Calculated properties

Q: What does hybrid DFT (HSE06) give for Al4SnC4 in P63mc?
A: The net magnetic moment μ is 0.00 μB/atom.

Task: estimate the band alignment in G0W0 (on r2SCAN's bands) result for ZnTaO4(0 1 0) surface in P-1.
Answer: ionisation energy of the most stable surface (G₀W₀) 7.90 eV and one-shot GW electron affinity at the most stable facet 3.01 eV

Task: estimate the r2SCAN, against HSE06's band edges result for interstitial In in GaAl3O6 in P-1.
Answer: donor ionisation energy (E_C − E_D) 1.37 eV, acceptor ionization energy 5.33 eV and ionisation energy of the defect's deepest level with respect to the closer band edge 2.03 eV

Task: estimate the DFT (r2SCAN) result for the (010) surface of Ti2Ge3 in Cmce.
Answer: E_surf 1.40 J/m2